Calculated properties

formula & symmetry & system & theory & remark & formation energy [eV/atom] \\
\hline
KInF$_{3}$ & R3 & - & r2SCAN+D3(BJ) & doubtful: it includes the strain energy of another functional's geometry & -2.72 \\
InAlSe$_{3}$ & Cmc2$_{1}$ & - & rev-vdW-DF2 & - & -0.68 \\
KOsOCl$_{4}$ & C2/m & - & LDA & doubtful: it includes the strain energy of another functional's geometry & -1.39 \\
CoPd$_{2}$CuSn$_{4}$ & P3m1 & - & r2SCAN+rVV10 & - & -0.23 \\
Ba$_{6}$GaBiSb & P-6 & - & PBEsol & - & -0.67 \\
CaAgAs & P63mc & - & vdW-DF2 & - & -0.75 \\
Mn$_{5}$Sn$_{2}$Si & Cmmm & - & BEEF-vdW & doubtful: it includes the strain energy of another functional's geometry & 0.14 \\
Ru$_{6}$Pd$_{5}$Ni & Immm & - & PET-OMat-S (machine-learned potential) & - & 0.26 \\
Nb2MoAl & Pm-3m & - & LDA & doubtful: it includes the strain energy of another functional's geometry & -0.10 \\
Au$_{3}$CuInBi & P3m1 & - & PBEsol & - & -0.02 \\
Rb2MgBr2Cl2 & I4/mmm & - & PET-MAD-S 1.6 (machine-learned potential) & - & -2.16 \\
Zn$_{3}$SeTe$_{2}$ & C222 & - & r²SCAN & - & -0.48 \\
Pb$_{2}$Ca$_{2}$SbBiSe & I4mm & - & PBEsol & - & -0.57 \\
MgPb$_{3}$SnS$_{5}$ & R3m & - & r²SCAN & - & -0.78 \\
Cd$_{5}$ZnS$_{3}$Se$_{3}$ & P3m1 & - & r²SCAN & - & -0.76 \\
Cu$_{3}$ZnAl$_{2}$ & P4/mmm & - & LDA & doubtful: it includes the strain energy of another functional's geometry & -0.17 \\
Zn$_{2}$SnGeAs$_{4}$ & Aem2 & - & PBEsol & - & -0.11 \\
ScHfP & P4/nmm & - & r²SCAN & - & -1.05 \\
CaHgZnSi2 & I-4m2 & - & PBEsol & - & -0.23 \\
Lu2MoWN6 & R3 & - & LDA & doubtful: it includes the strain energy of another functional's geometry & -1.22 \\
Pb$_{5}$STe$_{4}$ & R-3m & - & SevenNet-l3i5 (machine-learned potential) & - & -0.43 \\
CaRuPb$_{2}$O$_{6}$ & R-3 & R-3 ordered phase, 50% dissimilar pairs & MACE-MPA-0 (machine-learned potential) & - & -1.53 \\
Cs$_{2}$SnCl$_{6}$ & I4/mmm & P21/c symmetry prior to optimization & r²SCAN & - & -1.78 \\
Rb$_{2}$PdS$_{2}$ & Cmc2$_{1}$ & - & LDA & doubtful: it includes the strain energy of another functional's geometry & -1.00 \\